BaMg2Ge2 [I4/mmm, no. 139], (100) surface plane, slab thickness = 9.2 Å | r2SCAN | theoretical band gap: 0.00 eV
Mg3PtAl3Ge2 [P-62m, no. 189], Sb_Ge, site fraction 1/6 | PBEsol | DOS within ~0.4 eV of EF: 0.188 states/eV per atom